First-principles data

Q: What does MS1 give for the (100) surface of Zr4NiGe [I422] (13.0 Å film)?
A: The density of states within about 0.2 eV of the Fermi level is 1.172 states/eV per atom.